Calculated properties

With HSE06 on r2SCAN geometries, we obtain for an O atom (bonded to 1 In, 1 Ga and 1 Zn; 2.78 Å from the defect) at an O vacancy (charge +2; the missing O was bonded to 2 In, 1 Ga and 1 Zn; nearest metals Zn at 2.0 Å, In at 2.4 Å, Ga at 2.6 Å, In at 2.8 Å and Zn at 3.2 Å) in amorphous InGaZnO4 cooled from the melt at 3 K/ps (remark: such values missed their lab check; a learned potential made the glass) a nuclear quadrupole coupling constant C_Q of ¹⁷O of 4.51 MHz.
With HSE06 on r2SCAN+rVV10 geometries, we obtain for a SrTiO3–SrHfO3 perovskite superlattice with (001) orientation (period of 1 + 1 cation planes, relaxed to zero stress) (remark: not checked against measurements) an excess energy over a mechanical mixture of 0.5 perovskite SrTiO3 and 0.5 perovskite SrHfO3 of 60.6 meV per formula unit.